Computed values

formula; space group; case; method; remark; substitution energy E_sub [eV]
Ga₂Te₅; No. 87; Pt-for-Ga substitution (PtGa), 1 in 8; rev-vdW-DF2; doubtful: it includes the strain energy of another functional's geometry; 1.93